Computed values

Formula & Symmetry & Case & Functional & Remark & Result \\
\hline
monoclinic HfO2 & P21/c & Si on Hf's site next to interstitial Cu, charge +3, C1 symmetry & HSE06 at r2SCAN's lattice & - & smallest bond length r(Si–O) at the defect centre 1.652 Å \\
SiO₂ (amorphous, 4.1 surface OH per nm²) & - & Si atom (in C3H8ClOSi; bonded to O, C and Cl, and to O of the surface) of the adsorbed product of the step O-Si(nPr)Cl2* + H2O → O-Si(nPr)Cl(OH)* + HCl (earlier: Si(nPr)Cl3 binds at O-H and loses Cl as HCl), surface coverage 0.69 nm⁻² & r2SCAN+rVV10 & one small patch, and a learned potential made the glass; the surface is metastable, as it has a lower form; the product may have lower forms & interatomic distance between bonded Si and O atoms 1.62 Å; interatomic distance between bonded Si and C atoms 1.84 Å; interatomic distance between bonded Si and Cl atoms 2.10 Å; silicon–oxygen bond distance to the surface 1.62 Å; z coordinate relative to the highest non-hydrogen atom of the slab without adsorbate 0.7 Å \\